Simulation summary

With LDA, we obtain for Yb-doped polar orthorhombic HfO₂ (Pca2₁) with Yb on 12.5% of cation sites and charge-compensating vacancies on 3.12% of O sites (σ = 0, single SQS configuration, Hf₂₈Yb₄O₆₂) a mean static permittivity (at fixed strain) of 22.7, a static permittivity along the long axis a (at fixed strain) of 19.5, a static permittivity along b (at fixed strain) of 22.8 and a static permittivity along the polar axis c (at fixed strain) of 25.6.
With r2SCAN, we obtain for polar orthorhombic (Pca21) Hf0.5Zr0.5O2 with Ga on 12.5% of the cation sites and Ta on 12.5% of the cation sites (stress-free, one quasi-random Hf12Zr12Ga4Ta4O64 cell) (remark: the polar phase is strongly distorted) a mean static permittivity (at fixed strain) of 33.0, a static permittivity along the long axis a (at fixed strain) of 19.0, a static permittivity along b (at fixed strain) of 35.8 and a static permittivity along the polar axis c (at fixed strain) of 44.3.
Calculations on the polar Pca2₁ phase of HfO₂ with 3.12 cat.% Si (σ = 0, single SQS configuration, Hf₃₁SiO₆₄) with r2SCAN yield a mean static permittivity (at fixed strain) of 22.8, a static permittivity along the long axis a (at fixed strain) of 19.5, a static permittivity along b (at fixed strain) of 25.6 and a static permittivity along the polar axis c (at fixed strain) of 23.4.
With r2SCAN, we obtain for Y-doped polar orthorhombic HfO₂ (Pca2₁) with Y on 6.25% of cation sites and charge-compensating vacancies on 1.56% of O sites ((111) film, equibiaxial strain 0%, one SQS realization, cell contents Hf₃₀Y₂O₆₃) (remark: not checked against measurements) a mean static permittivity (at fixed strain) of 21.7, a static permittivity normal to the film (at fixed strain) of 21.5, a mean optical permittivity of 4.64, a static permittivity along the long axis a (at fixed strain) of 19.1, a static permittivity along b (at fixed strain) of 23.2 and a static permittivity along the polar axis c (at fixed strain) of 22.8.